At the DFT (r2SCAN) level, Sr2SiTe2Se2 (011) in P2_1/m shows a surface energy of 0.3 J/m². At the r²SCAN+rVV10 level, wurtz-kesterite CZSiS shows a density of 4.08 g/cm³, an energy above competing phases of -19 meV/atom and a cohesive energy of 4.06 eV/atom. As measured, Cu2ZnSiS4 (β, orthorhombic) has a density of 3.981 g/cm³ (180 K, X-ray density). At the RPBE level, Y2Pt7Al12 in P-6 (remark: +2.31 eV on another face) shows an adsorption energy of C less that of CH3 by RPBE of 2.02 eV. According to DFT-PBEsol, Dy2FeN3 in Immm (remark: 4f levels left out) has a calculated band gap of 0.1 eV. According to DFT (r2SCAN), cubic antiperovskite Sr3AsN has a formation energy of -1.1 eV per atom. According to r²SCAN+rVV10, the Co_i defect in Cd2ZnTe2Se in Cmc2_1 has a volume that one added Co atom takes up of 20.2 Å³ and a change of the cell's net moment with one Co atom added of 1.5 μB. According to DFT (r2SCAN), Ti8GaC4 in I4/m has a volume of 13 Å³ per atom. At the HSE06, as a correction to r²SCAN level, the (01-12) surface of GaVF6 in R-3 shows an ionisation energy by HSE06 of 9.10 eV and an electron affinity by HSE06 of 5.38 eV. At the DFT (r2SCAN) level, FeNi12Ge3 in P4/mmm shows a bulk modulus of 213 GPa. According to r²SCAN+rVV10, LaPd2Te2 in Pnma has a volume of 24 Å³ per atom. At the DFT (r2SCAN) level, Ni7Ge in Cmmm shows a formation energy of -0.1 eV per atom. At the r²SCAN+U level, YCo8O4(PO4)3F4 in P1 shows a volume of 11 Å³ per atom. According to DFT (r2SCAN), beta-distrontium silicate in P2_1/c has a volume of 14 Å³ per atom. According to DFT (LDA), the (001) surface of Ba4BiS2 in Cmcm has a work function of 2.8 eV. At the DFT (r2SCAN) level, Hf15SiO32 in Im-3m shows a density of 10.61 g/cm³ and an energy above competing phases of 191 meV/atom. According to DFT (r2SCAN), Na2TiOS2 in P2_1/c has a formation energy of -2.0 eV per atom. At the r²SCAN+rVV10 level, the neutral V_Te defect in ordered Cd0.8Zn0.2Te in I-4 (tellurium-rich environment) shows a formation energy of 2.7 eV. At the hybrid DFT (HSE06) level, Sr2ErBiO6 in P2_1/c shows a formation energy of -2.5 eV per atom. At the DFT (r2SCAN) level, Sc2SnP in R-3m shows a shear modulus of 43 GPa and a Young's modulus of 110 GPa. At the DFT (r2SCAN) level, LuTaRu2 in Fm-3m shows a volume of 17 Å³ per atom. At the HSEsol level, Mg4Cd8Zn4OTe15 in P1 shows a formation energy of -0.7 eV per atom. At the hybrid DFT (HSE06) level, TbBiSe3 in R3m (remark: 4f levels left out) shows a calculated least direct gap of 1.63 eV. At the DFT (r2SCAN) level, germanium shows a net magnetic moment of 0.0 μB per atom. According to DFT (r2SCAN), BaAl2Si2O8 in C2/c has a bulk modulus of 91 GPa.